DFT-r2SCAN run on CoPtZn2 (P4/mmm, #123) finished: density of states within about 0.4 eV of the Fermi level = 0.292 states/eV per atom, spin polarisation near the Fermi level = -15.38 %, largest spin moment on one atom = 1.686 μB
DFT-PBEsol run on Ca2Ir2Al3 (C2/m, #12), neutral calcium antisite on the aluminum site (next to 2 Al and 4 Ir), 28-site supercell finished: density of states within about 0.4 eV of the Fermi level = 0.487 states/eV per atom